Simulation summary

| Formula | Space group | Case | Method | Remark | Work function φ [eV] |
|---|---|---|---|---|---|
| tetragonal In2PdZr | P4/mmm, tetragonal | (110) face, 9.1 Å film | DFT-r2SCAN | - | 4.17 |
| monoclinic Au2Cu4Pt3 | C2/m, monoclinic | (100) face, 8.0 Å film | DFT (LDA) | - | 5.29 |
| ZrPdAg | P63/mmc | (11-20) surface, 9.4 Å film | SOGGA | - | 4.07 |
| cubic Al2NiRh | Fm-3m, cubic | (110) face, 12.4 Å film | DFT-r2SCAN | - | 4.90 |
| trigonal Co3MoSi5 | P3m1, trigonal | (11-20) face, 7.5 Å film | r²SCAN+rVV10 | doubtful: the k-mesh, or the interpolation on it, may be too coarse | 4.93 |
| hexagonal GaLaRh | P6_3/mmc, hexagonal | (11-20) face, 4.4 Å film | DFT-r2SCAN | - | 2.96 |
| orthorhombic Ru6SbTi5 | Immm, orthorhombic | (001) face, 6.5 Å film | DFT-PBEsol | - | 4.75 |
| tetragonal Ag2AsSbSr | P4/nmm, tetragonal | (100) face, 9.2 Å film | MS1 | - | 4.20 |
| orthorhombic AsNbNi | Pnma, orthorhombic | (100) face, 12.5 Å film | DFT-r2SCAN | - | 4.94 |
| AuHfPt2 | - | (110)-oriented film, about 12 Å thick, with Pd for the outermost Au | DFT-r2SCAN | - | 4.53 |
| TiTaNbRu3 | P4mm | (110) surface, 6.5 Å film | HSE03 | - | 4.57 |
| CaY8 | I4/mmm | (110) surface, 22.6 Å film | DFT-PBEsol | - | 2.82 |
| tetragonal BBaPRu2 | I4mm, tetragonal | (100) face, 6.0 Å film | DFT-r2SCAN | - | 3.67 |
| tetragonal CuNi2 | I4_1/amd, tetragonal | (001) face, 10.5 Å film | DFT-r2SCAN | - | 4.84 |
| monoclinic HfS2Se2Ta | Cm, monoclinic | two-dimensional crystal, 1 layer | r²SCAN+D3(BJ) | doubtful | 4.95 |
| BiSbSnTe4 | - | neutral Te-on-Sb antisite defect in a sheet, 28-atom cell | BLYP | doubtful | 4.40 |
| monoclinic Ag3Pt | C2/m, monoclinic | (010) face, 8.5 Å film | BEEF-vdW | - | 4.67 |
| tetragonal B2CoIrSr | I-4m2, tetragonal | (100) face, 5.6 Å film | DFT-HSE06 | - | 3.80 |
| tetragonal InSe3Y4 | I4/mmm, tetragonal | (100) face, 5.8 Å film | DFT-r2SCAN | - | 3.35 |
| orthorhombic FeGaGe | Fddd, orthorhombic | (010) face, 4.3 Å film | DFT-PBEsol | - | 4.46 |
| monoclinic Ge2IrPt | P2_1/m, monoclinic | (010) face, 5.5 Å film | v2-sregTM | - | 4.76 |
| Sc3Cu | Immm | (010) surface, 4.8 Å film | DFT-PBEsol | - | 3.44 |
| trigonal CNNbTa | P3m1, trigonal | (11-20) face, 6.0 Å film | DFT-r2SCAN | - | 4.33 |
| CoPt5 | - | (110)-oriented film, about 8 Å thick ({100} on the underlying cubic axes) | DFT-r2SCAN | - | 5.48 |
| orthorhombic NbNiRh | Amm2, orthorhombic | (010) face, 3.6 Å film | DFT-PBEsol | - | 4.31 |
| Ta2Nb5 | - | (0001) film, about 13 Å thick ({111} on the underlying cubic axes), with V for the outermost Ta | DFT-PBEsol | - | 4.04 |
| tetragonal AgAu3 | I4/mmm, tetragonal | (100) face, 6.1 Å film | HISS | doubtful | 4.76 |
| rhombohedral CaGe2P2 | R-3m, rhombohedral | two-dimensional crystal, 2 layers | DFT-r2SCAN | doubtful | 3.82 |
| Sc2NiAl | - | (110) film, about 9 Å thick, with In for the outermost Al | DFT-r2SCAN | - | 3.87 |
| hexagonal CuGe2Mg3Y3 | P-62m, hexagonal | (10-10) face, 18.6 Å film | WC | - | 2.56 |
| cubic Cu2PdPt | Fm-3m, cubic | (110) face, 10.5 Å film | DFT (LDA) | doubtful | 5.59 |
| TiCoNiZn | I-4m2 | (100) surface, 7.7 Å film | DFT-HSE06 | - | 4.28 |